## Si: silicon with 1 As added and 2 Si removed, structure 6dce01
Our DFT code (PBEsol) results
energy relative to the starting structure: -0.69 eV

## GdSBr (space group R-3m)
r²SCAN+rVV10 results
mean atomic volume: 28.5 Å³/atom

## YThN2 (space group I41/amd)
r²SCAN results
magnetization M: 0.00 μ_B/atom

## BaPd(331) (space group Fm-3m)
r²SCAN+rVV10 results
surface energy γ: 0.64 J/m²

## ThPt2 (space group I4/mmm)
r²SCAN+rVV10 results
magnetization M: 0.00 μ_B/atom

## PtPb₂ (space group Fm-3m)
r²SCAN results
ρ: 13.13 g/cc
energy relative to the most stable decomposition products: 8 meV/atom
cohesive energy of the solid: 4.00 eV per atom
density of states at the Fermi level: 0.45 per eV per atom

## AgScSe2 (space group P-3m1)
r²SCAN+rVV10 results
mean atomic volume: 21.4 Å³/atom

## Ir2Pt3Ga (space group C2/m)
r²SCAN results
magnetization M: 0.00 μ_B/atom

## Ga-doped Ge with a doping level of 10^19.8 cm⁻³ and a growth temperature of 600 °C
VASP (PBEsol with hybrid band edges) results
remark: in holes, at the solubility limit
log₁₀ of the upper limit on doping in cm⁻³: 20.39

## Pt₃Sn/Ir/Pt(111) under −0.5% strain at 160 °C
RPBE harmonic vibrations results
ν(M–CO) of atop CO: 480 cm-1

## Y₃Si₅–Si junction (Ge fraction 3/3 in atomic layer 1, doping density N = 2.5 × 10²⁰ cm⁻³)
PBEsol results
W_sep: 2.88 J/m²

## TlAlF₆ (space group P2₁/c)
r²SCAN+rVV10 results
m*_DOS,e: 0.71 m_e
electron effective mass in the lightest direction: 0.71 m_e
electron effective mass in the heaviest direction: 0.76 m_e
splitting between the lowest and next conduction bands at the conduction band minimum: 1.22 eV
DOS effective mass md* for holes: 8.34 m_e
mh* along the lightest direction: 2.93 m_e

## CuTa2PS2 (space group P63mc), element: Cu, temperature: 600, vacancies: 0
PET-MAD, by classical dynamics results
remark: an upper limit
log10 of the Cu tracer diffusivity (or its upper bound) at 600 K in the defect-free crystal from universal MLIP molecular dynamics: -5.86 cm²/s

## TlSnF₃ (space group R3c)
r²SCAN results
maximum eigenvalue of the hole effective-mass tensor: 3.71 m_e
energy separation between the highest and second-highest valence bands at the VBM k-point: 0.48 eV
closest approach in energy of the next band to the lowest conduction band in the vicinity of the CBM: 0.67 eV
minimum energy spacing between the highest and second-highest valence bands near the band edge: 0.40 eV
energy of the lowest opposite-spin conduction state above the conduction band minimum: 0.00 eV
absolute VBM offset between spin channels: 0.00 eV

## YInF6 (space group P21/m)
r²SCAN+rVV10 results
electron effective mass m*: 0.60 m_e

## DyMg3 (space group Fm-3m)
r²SCAN results
ΔHf: -0.10 eV per atom

## SrLa2S3F2 (space group P4/nmm)
r²SCAN results
magnetization M: 0.00 μ_B/atom

## Ca₆GaAsO₂ (space group Fm-3m)
r²SCAN results
magnetization M: 0.00 μ_B/atom

## CuTcO4 (space group I-4), (100) surface
r²SCAN+rVV10 results
surface energy γ: 0.33 J/m²

## Pd₆P (space group P4/mmm)
r²SCAN results
magnetization M: 0.00 μ_B/atom

## Y₂ZnS₄ thiospinel
r²SCAN results
ΔHf: -1.94 eV per atom

## Cs₃Rh₄Zn₂As₆(001) (space group I4/mmm)
r²SCAN+rVV10 results
surface energy γ: 0.48 J/m²

## Ra₂DyNbO₆ (space group Fm-3m)
HSE06 results
remark: 4f levels left out
calculated direct band gap: 4.60 eV

## Ag₃I₂Cl (space group Cmcm)
r²SCAN+rVV10 results
mean atomic volume: 25.9 Å³/atom